Computed values

Compound & Case & Functional & Remark & Result \\
\hline
O vacancy near the interface of orthorhombic Hf$_{0.5}$Zr$_{0.5}$O$_{2}$(100) on amorphous SiO$_{2}$ & 5.0 Å into the amorphous SiO2 from interface 1, total charge 0, reaction: Si-Si + H2O → Si-OH + H-Si & r2SCAN & one path at one site in one model; may include a change elsewhere in the stack; the start differs between HSE06 and r2SCAN; not checked against measurements & activation barrier in the forward direction 1.26 eV \\
a-SiO$_{2}$ with an OH site density of 4.1 sites/nm² & reaction O-H* + HfCl4 → O-HfCl3* + HCl at a full inhibitor layer of butyl(dimethylamino)dimethylsilane (bound by SiMe2(nBu)(NMe2) + H* → SiC6H15* + C2H7N; 2.1 per nm²), 1.45 nm² of surface per supercell & rev-vdW-DF2//r2SCAN+rVV10 & not checked against measurements; one patch of a glass that a learned potential made; the separated products may be too high; the slab has a lower form & ΔE, separated reactants → separated products 0.13 eV \\
Fe grown pseudomorphically on the clean TaC(100) surface & - & PBEsol & the same calculation in r2SCAN+rVV10 missed its lab check on wetting & differential formation energy per atom of monolayer 1, unstrained bulk metal reference (wetting if negative) 1.11 eV; ΔE$_{f}$ (ML 2) per atom vs. unstrained bulk metal -0.42 eV; ΔE$_{f}$ (ML 3) per atom vs. unstrained bulk metal 0.35 eV; excess surface energy of the monolayer-covered substrate over the bare substrate, bulk-metal reference 1.79 J/m²; −E$_{ads}$ per atom for the first monolayer, relative to free atoms (positive = bound) 4.55 eV \\
dissociation of adsorbed Co(CH$_{2}$CHCH$_{2}$) into adsorbed Co and adsorbed CH$_{2}$CHCH$_{2}$ on the Si-terminated CoSi$_{2}$(111) surface & - & r2SCAN+rVV10//rev-vdW-DF2 & the same calculation in rev-vdW-DF2 missed its lab check & reaction barrier measured from the adsorbed reactant 0.77 eV \\